DFT results

- Ti2NaO2N in P-3m1: r2SCAN formation energy -2.49 eV per atom